Simulation summary

In₄Al₃Sb₇ (space group Cm), neutral indium vacancy (site 1 of 4), 42 atoms per supercell by r2SCAN meta-GGA (remark: doubtful: the moment doesn't fit the electron count, so bands are partly filled on this k-mesh) → total magnetic moment per cell 0.556 Bohr magnetons, highest spin magnetic moment among all atomic sites 0.092 Bohr magnetons
h-WO₃ (space group P6₃/mcm), phosphorus dopant on an oxygen site (next to 1 W), 1/18 substitution by PBEsol+SOC → total magnetic moment per cell 0.919 Bohr magnetons, highest spin magnetic moment among all atomic sites 0.288 Bohr magnetons, highest atom-resolved orbital moment mL in absolute value 0.002 Bohr magnetons